DFT results

| Crystal | Symmetry | Case | Functional | Result |
|---|---|---|---|---|
| Ho2NiSi | Amm2 | - | PBEsol | Allen–Dynes logarithmic average frequency 11.4 meV; London penetration depth λ$_L$ in the clean limit 93 nm; intrinsic coherence length ξ$_0$ 1213 nm; twice the first moment of the Eliashberg function α²F(ω) 106 meV² |
| rhombohedral YZr$_3$N$_4$ | R$\bar{3}$m | spin-orbit: if heavy | r2SCAN | Allen–Dynes logarithmic average frequency 30.7 meV; clean-limit λ$_L$ (r2SCAN, SOC-corrected where applicable) 39 nm; clean-limit coherence length (r2SCAN, with any SOC correction) 79 nm; r2SCAN Fermi-surface spread of the superconducting gap Δ$_k$, including any spin-orbit correction 45 %; λ × mean-squared phonon energy from r2SCAN (SOC correction included, if any) 1075 meV² |
| monoclinic MoPd$_7$ | C2/m | spin-orbit: if heavy | r2SCAN | Allen–Dynes logarithmic average frequency 15.9 meV; λ × mean-squared phonon energy from r2SCAN (SOC correction included, if any) 76 meV² |
| cubic perovskite BaNbO3 | Pm-3m | - | PBEsol | Allen–Dynes logarithmic average frequency 36.7 meV; twice the first moment of the Eliashberg function α²F(ω) 452 meV² |
| orthorhombic Ti$_5$ON$_4$ | Immm | - | PBEsol | Allen–Dynes logarithmic average frequency 29.0 meV; London penetration depth λ$_L$ in the clean limit 38 nm; intrinsic coherence length ξ$_0$ 20 nm; superconducting gap variation over the Fermi surface 39 %; twice the first moment of the Eliashberg function α²F(ω) 1325 meV² |
| hexagonal Sc$_4$GaS$_3$ | P6$_3$/mmc | spin-orbit: if heavy | r2SCAN | Allen–Dynes logarithmic average frequency 10.6 meV; clean-limit λ$_L$ (r2SCAN, SOC-corrected where applicable) 86 nm; clean-limit coherence length (r2SCAN, with any SOC correction) 87 nm; r2SCAN Fermi-surface spread of the superconducting gap Δ$_k$, including any spin-orbit correction 89 %; λ × mean-squared phonon energy from r2SCAN (SOC correction included, if any) 236 meV² |
| orthorhombic SmPtGa | Pnma | - | PBEsol | Allen–Dynes logarithmic average frequency 9.5 meV; London penetration depth λ$_L$ in the clean limit 63 nm; intrinsic coherence length ξ$_0$ 514 nm; twice the first moment of the Eliashberg function α²F(ω) 73 meV² |
| orthorhombic Nb$_4$SiC$_2$ | Cmcm | - | PBEsol | Allen–Dynes logarithmic average frequency 24.9 meV; London penetration depth λ$_L$ in the clean limit 75 nm; intrinsic coherence length ξ$_0$ 777 nm; twice the first moment of the Eliashberg function α²F(ω) 502 meV² |
| rhombohedral CaZrAs$_2$ | R$\bar{3}$m | - | PBEsol | Allen–Dynes logarithmic average frequency 18.9 meV; twice the first moment of the Eliashberg function α²F(ω) 82 meV² |
| spinel CuRh$_2$S$_4$ | - | - | PBEsol | Allen–Dynes logarithmic average frequency 15.4 meV; London penetration depth λ$_L$ in the clean limit 129 nm; intrinsic coherence length ξ$_0$ 46 nm; superconducting gap variation over the Fermi surface 24 %; twice the first moment of the Eliashberg function α²F(ω) 325 meV² |
| hexagonal CsSrHg$_4$ | P6/mmm | - | PBEsol | Allen–Dynes logarithmic average frequency 4.3 meV; London penetration depth λ$_L$ in the clean limit 74 nm; intrinsic coherence length ξ$_0$ 840 nm; twice the first moment of the Eliashberg function α²F(ω) 19 meV² |
| rhombohedral Sc$_3$TiN$_4$ | R$\bar{3}$m | spin-orbit: if heavy | r2SCAN | Allen–Dynes logarithmic average frequency 38.5 meV; clean-limit λ$_L$ (r2SCAN, SOC-corrected where applicable) 65 nm; clean-limit coherence length (r2SCAN, with any SOC correction) 1686 nm; λ × mean-squared phonon energy from r2SCAN (SOC correction included, if any) 775 meV² |
| tetragonal Tc$_2$Si | I4/mmm | - | PBEsol | Allen–Dynes logarithmic average frequency 25.3 meV; London penetration depth λ$_L$ in the clean limit 39 nm; intrinsic coherence length ξ$_0$ 744 nm; superconducting gap variation over the Fermi surface 61 %; twice the first moment of the Eliashberg function α²F(ω) 338 meV² |
| NbMoB2 | Amm2 | spin-orbit: if heavy | r2SCAN | Allen–Dynes logarithmic average frequency 31.9 meV; clean-limit λ$_L$ (r2SCAN, SOC-corrected where applicable) 41 nm; clean-limit coherence length (r2SCAN, with any SOC correction) 158 nm; r2SCAN Fermi-surface spread of the superconducting gap Δ$_k$, including any spin-orbit correction 35 %; λ × mean-squared phonon energy from r2SCAN (SOC correction included, if any) 905 meV² |
| tetragonal BiSc$_2$O$_2$ | I4/mmm | - | PBEsol | Allen–Dynes logarithmic average frequency 5.1 meV; London penetration depth λ$_L$ in the clean limit 49 nm; intrinsic coherence length ξ$_0$ 1784 nm; twice the first moment of the Eliashberg function α²F(ω) 75 meV² |
| orthorhombic Sr$_2$Ag$_5$Al$_5$ | Pmmm | - | PBEsol | Allen–Dynes logarithmic average frequency 15.7 meV; London penetration depth λ$_L$ in the clean limit 48 nm; intrinsic coherence length ξ$_0$ 2402 nm; twice the first moment of the Eliashberg function α²F(ω) 149 meV² |